Calculations on Ru₂B₃C (Fmm2) with RPA@r2SCAN (remark: doubtful: it includes the strain energy of another functional's geometry) yield an excess enthalpy over a mechanical mixture of Pmmn RuB₂ and Pmmn RuC₂ of 144.2 meV atom⁻¹.